DFT results

| Compound | Symmetry | Case | Theory | Result | experiment |
|---|---|---|---|---|---|
| arsenic monosulfide | C2/c | at p = 1.5 GPa | DFT (LDA) | calculated band gap 1.38 eV | AsS (realgar, P21/c) at ambient pressure: band gap = 2.5 eV |
| Nb3V | Cmcm | -3% [001] uniaxial strain | DFT (r2SCAN) | volume 16.7 Å³ per atom | - |
| TaV3Co4Ge4 | Pm | - | N12 | calculated band gap 0.00 eV | - |
| Zn4GeSb3 | Pm-3m | - | DFT-PBEsol | bulk modulus 68 GPa | - |
| BiNi2GaO6 | R3 | (11-20)-plane biaxial strain: -1.2% | HSEsol | volume 10.2 Å³ per atom | - |
| RuPd4PtSi3 | Amm2 | - | hybrid DFT (HSE06) | volume 14.1 Å³ per atom | - |
| C6Br6 | P21/c | (100)-plane biaxial strain: -1.5% | rVV10 | hole mass (harmonic mean over directions) 1.556 m_e | - |
| Mg5CdS2Se4 | P1 | - | DFT (r2SCAN) | hole mass (harmonic mean over directions) 0.582 m_e | - |